According to r²SCAN on r²SCAN+rVV10 geometries, a surface Ta atom (bonded to 10 Ta, and to Ta of the adsorbate; 0.3 Å below the adsorbate-free surface's top heavy atom) beside the adsorbed product of the step TaCl5 → TaCl4* + Cl* on clean Ta(110) surface (adsorbed at a surface density of 0.81 × 10¹⁴ per cm²) (remark: the product may have lower forms) has an initial-state Bader charge of Ta (no core hole) of -0.17 e and a Bader charge of Ta with the core hole (hole charge included) of -0.94 e.